Calculated properties

Calculations on tetragonal CsHSe (P4/nmm, tetragonal) with LAK yield a calculated excess of the least direct gap over the band gap in LAK of 0.18 eV.
With LAK, we obtain for trigonal BaInPbH (barium indium lead hydride) (P3m1, trigonal) a calculated excess of the least direct gap over the band gap in LAK of 0.00 eV.